Computed values

crystal; space group; functional; ρ × λ (worst axis) [×10⁻¹⁶ Ω m²]
intermetallic CrNi₅Al₆; Cmmm, orthorhombic; r2SCAN; 29.2